Computed values

compound; system; functional; remark; gallium-69 contact hyperfine constant [MHz]; axial hyperfine coupling constant b of ⁶⁹Ga (with A∥ = a + 2b) [MHz]
gallium nitride GaN; Fe atom occupying a Ga lattice site, charge 0, spin 5/2, about C3v symmetry, nucleus: Ga with 4 N at 1.94 to 1.95 Å, 3.19 Å from the atom with the most spin, mean of 6 alike; hybrid DFT (HSE06); the isotropic part lacks core polarization; 6.26; 0.94